First-principles data

rev-vdW-DF2 run on ordered As₂S₁.₅Te₁.₅ in Cm, no. 8, 2D sheet, 1L finished: average distance from each atom to its closest neighbor = 2.544 angstrom, vertical distance between the top and bottom atoms = 7.016 angstrom, lattice constant a = 3.819 angstrom, cell parameter along the b axis = 6.730 angstrom
PBEsol run on MgZn3Te4, (11-20) film, about 11 Å thick, with O for the outermost Te finished: average distance from each atom to its closest neighbor = 2.471 angstrom, vertical distance between the top and bottom atoms = 8.807 angstrom, nearest-neighbor distance between a substituted site and the rest of the film = 1.886 angstrom
r2SCAN run on TaFe4Al3 in P4/mmm, (110) surface, 8.3 Å film finished: average distance from each atom to its closest neighbor = 2.546 angstrom, extent of the slab's atomic coordinates along the surface normal = 7.513 angstrom, min. internuclear distance = 2.519 angstrom
r2SCAN+D3(BJ) run on SiSbTe3 in R-3, sheet, 1 layer finished: average distance from each atom to its closest neighbor = 2.591 angstrom, vertical distance between the top and bottom atoms = 3.923 angstrom, lattice constant a = 7.190 angstrom
PBEsol run on Ta₂WB₂ (tantalum tungsten boride), (100)-oriented film, around 12 Å in thickness, indices relative to the ordered structure's axes, outermost Ta exchanged for Nb finished: average distance from each atom to its closest neighbor = 2.173 angstrom, vertical distance between the top and bottom atoms = 10.97 angstrom, nearest-neighbor distance between a substituted site and the rest of the film = 2.314 angstrom
PBEsol run on intermetallic AuCu₈, (101)-oriented film, thickness ≈ 10 Å, indexed as {311} in the underlying cubic cell, Mn substituted for the outermost Cu finished: average distance from each atom to its closest neighbor = 2.496 angstrom, vertical distance between the top and bottom atoms = 8.842 angstrom, nearest-neighbor distance between a substituted site and the rest of the film = 2.463 angstrom
PBEsol run on CaBi₂O₄ (calcium bismuth oxide) in Fdd2, no. 43, (0 1 0) surface, 8.9 Å slab finished: average distance from each atom to its closest neighbor = 2.162 angstrom, extent of the slab's atomic coordinates along the surface normal = 7.172 angstrom, min. internuclear distance = 2.108 angstrom
r2SCAN run on Y₄InSe₃ (yttrium indium selenide) in I4/mmm, no. 139, (1 0 0) surface, 11.6 Å slab finished: average distance from each atom to its closest neighbor = 2.874 angstrom, extent of the slab's atomic coordinates along the surface normal = 9.503 angstrom, min. internuclear distance = 2.788 angstrom